Computed values

amorphous SiO2 (4.1 OH/nm²), etch step (*O)2SiF(OH) + HF(g) + H2O(g) → (*O)SiF2(OH) + *OH + H2O(g) (HF breaking the Si-O back bond, with H2O as the proton's relay), 1.45 nm² cell, Si site starting with one 1.59 Å bond to F and 1.59, 1.61 and 1.63 Å bonds to O by transition-state theory on rev-vdW-DF2//r2SCAN+rVV10 (remark: r2SCAN+rVV10 missed its lab check on barriers; one patch of a glass that a learned potential made; one site of one small amorphous model; the products lie above the transition state; the reference surface relaxed to a lower form; the surface is metastable, as it has a lower form) => log10 of the rate constant of crossing the barrier in s⁻¹ (from an intermediate, 25 °C) 6.6, log10 of the rate constant of crossing the barrier in s⁻¹ (from an intermediate, 250 °C) 9.9, log10 of the rate constant of crossing the barrier in s⁻¹ (from an intermediate, 600 °C) 11.8
otherwise Cl-passivated Si(001)-2×1 surface, reaction GeH4(g) → GeH3* + H* (dissociative adsorption) at the two atoms of one dimer (bare Si and bare Si), cell cross-section 2.36 nm² parallel to the surface by transition-state theory on r2SCAN+rVV10 (remark: this method missed its lab check on barriers) => log10 of the rate constant of crossing the barrier in s⁻¹ (from the adsorbed state, 800 °C) 11.1, log10 of the rate constant of crossing the barrier in s⁻¹ (from the adsorbed state, 1000 °C) 11.3
Si0.5Ge0.5(100)-2×1 capped with one H per dimer atom, etch step (*Ge)(*Si)SiF2 + HF(g) + H2O(g) → (*Si)SiF3 + *GeH + H2O(g) (HF breaking the Si-Ge back bond, with H2O as the proton's relay; once the site has reacted with 1 HF), initial bond lengths of one Si at the site: Si–F 1.60 and 1.60 Å, Si–Si 2.35 Å, Si–Ge 2.38 Å, 1.22 nm² surface cell by transition-state theory on HSE06-D3(BJ)//r2SCAN+rVV10 (remark: r2SCAN+rVV10 missed its lab check on barriers; a lower path may exist; one random arrangement of the alloy) => log10 of the rate constant of crossing the barrier in s⁻¹ (from the adsorbed state, 25 °C) -9.1, log10 of the rate constant of crossing the barrier in s⁻¹ (from the adsorbed state, 250 °C) -0.5, log10 of the rate constant of crossing the barrier in s⁻¹ (from the adsorbed state, 600 °C) 4.0
Ru(0001) with 4.0 Cl per nm² on its terrace, etch step *RuO2Cl + *Cl → RuO2Cl2(g) (the Ru is an adatom, and takes Cl from the terrace), 1.01 nm² cell by transition-state theory on rev-vdW-DF2//r2SCAN+rVV10 (remark: not checked against measurements; a higher saddle may lie on the way; the products lie above the transition state) => log10 of the rate constant of crossing the barrier in s⁻¹ (25 °C) 4.2, log10 of the rate constant of crossing the barrier in s⁻¹ (250 °C) 8.0, log10 of the rate constant of crossing the barrier in s⁻¹ (600 °C) 10.0